Compound; Symmetry; Theory; Remark; Formation energy [eV/atom]
C14H4S12; P21; r2SCAN+D4; doubtful: it includes the strain energy of another functional's geometry; 0.23
In8CoLa2; P4/mmm; PET-OMat-S (machine-learned potential); -; -0.37
PtTaF6; C2/m; BEEF-vdW; doubtful: it includes the strain energy of another functional's geometry; -2.33
HfReSe3Te; Pm; DFT-r2SCAN; doubtful: it includes the strain energy of another functional's geometry; -0.65
Ga10NiLa2; I4/mmm; DFT-PBE; -; -0.48
Al4Ni2IrPt; Pmm2; WC; doubtful: it includes the strain energy of another functional's geometry; -0.78
NiCs2Cl5; P4/mmm; DFT-r2SCAN; -; -1.59
Co2MgB2; I4/mmm; DFT (LDA); -; -0.40
Cu2CoSiTe4; I-42m; SevenNet-0 (machine-learned potential); not the ground state; -0.07
Zr2LaKO6; Amm2; BLYP; doubtful: it includes the strain energy of another functional's geometry; -3.37
ordered MnSi0.5Ge0.5; P21; DFT (LDA); doubtful: it includes the strain energy of another functional's geometry; -0.32
IrHfSi5; P4/mmm; MS-PBEl; doubtful: it includes the strain energy of another functional's geometry; 0.03
NbRb3SeTe3; R3m; rSCAN; doubtful: it includes the strain energy of another functional's geometry; -1.05
W3TaSe8; Imm2; r2SCAN+rVV10; doubtful: it includes the strain energy of another functional's geometry; -0.68
TiCu2BeSe4; I-42m; DFT-PBEsol; -; -0.57
CuCoIrW; F-43m; DFT-PBEsol; -; 0.06